Computed values

Within r2SCAN meta-GGA, Co₂Ho₃Ge₃ (Cmcm) is found to have an electrons per atom (filled shells, Ge 4p) of 3.1 and a band centre from the Fermi level (filled shells, Ge 4p) of -2.85 eV.

Al₅IrMg (P4/mmm) was studied in r2SCAN meta-GGA, where its nearest neighbours (Ir–Al) equals 2.52 Å, its nearest neighbours (Al–Al) equals 2.69 Å and its nearest neighbours (Mg–Al) equals 2.86 Å.